Aluminum-site silicon (Si$_\text{Al}$) in α-Al$_2$O$_3$ (R$\bar{3}$c) (charge 0, spin 1/2, about C3 symmetry, nucleus: Al with 6 O at 1.80 to 1.98 Å, 3.7 Å from the atom with the most spin, mean of 3 alike) was studied in r2SCAN on HSE06 geometries (remark: this charge is never the stable one; the isotropic part lacks core polarization), where its isotropic hyperfine parameter a for ²⁷Al equals 12.7 MHz and its axial hyperfine coupling constant b of ²⁷Al with A∥ = a + 2b equals 0.88 MHz.

Interstitial aluminum (Al$_\text{i}$) in wurtzite AlN (charge 0, spin 1/2, about Cs symmetry, nucleus: Al with 4 N at 1.89 to 2.12 Å and 1 Al at 2.48 Å, 3.0 Å from the atom with the most spin, mean of 2 alike) was studied in r2SCAN on HSE06 geometries (remark: the isotropic part lacks core polarization), where its isotropic hyperfine parameter a for ²⁷Al equals 37.1 MHz and its axial hyperfine coupling constant b of ²⁷Al with A∥ = a + 2b equals 8.81 MHz.